First-principles data

Calculations on tetragonal Ag2KCsF6 in I422, tetragonal with GGA-PBEsol yield an E_form of -1.9 eV per atom.
Calculations on monoclinic ScLuY2S6 in C2/m, monoclinic with LDA yield an E_form of -2.2 eV per atom.
Calculations on trigonal MoWSe3Te in P-3m1, trigonal with r²SCAN+D3(BJ) yield an E_form of -0.5 eV per atom.
Calculations on tetragonal Al7Cu3Ru4 in P4/mmm, tetragonal with HSE06 yield an E_form of -0.7 eV per atom.
Calculations on Hf2AgZn2 in P4/mbm with GGA-PBEsol yield an E_form of -0.2 eV per atom.
Calculations on tetragonal FeMn3Ni4 in I4/mmm, tetragonal with mBEEF (remark: doubtful: it includes the strain energy of another functional's geometry) yield an E_form of -0.2 eV per atom.
Calculations on orthorhombic In3AlPAsSb2 in Amm2, orthorhombic with HSE06 yield an E_form of -0.3 eV per atom.
With r²SCAN, we obtain for orthorhombic AlTi3O in Cmcm, orthorhombic an E_form of -1.4 eV per atom.
Calculations on monoclinic PdRb2SSe in Cm, monoclinic with AM05 (remark: doubtful: it includes the strain energy of another functional's geometry) yield an E_form of -0.8 eV per atom.
With HSE06, we obtain for orthorhombic Co6Ir6WMoTa2 in Imm2, orthorhombic (remark: doubtful: it includes the strain energy of another functional's geometry) an E_form of -0.1 eV per atom.
Calculations on Y4N2STe2 in C2/m with HSE06 (remark: doubtful: it includes the strain energy of another functional's geometry) yield an E_form of -1.9 eV per atom.
Calculations on Rb2BaCd2SeS3 in Cm with HSE06 yield an E_form of -1.3 eV per atom.
With optB88-vdW, we obtain for tetragonal Ni2Ti2ZrHf3 in I4mm, tetragonal (remark: doubtful: it includes the strain energy of another functional's geometry) an E_form of -0.2 eV per atom.
With r²SCAN+rVV10, we obtain for tetragonal Cr4Mo in I4/m, tetragonal an E_form of 0.3 eV per atom.
With r²SCAN, we obtain for rhombohedral CuCo4 in R-3m, rhombohedral an E_form of 0.0 eV per atom.
Calculations on tetragonal InAgSiSe4 in I-4, tetragonal with HSE06 yield an E_form of -0.5 eV per atom.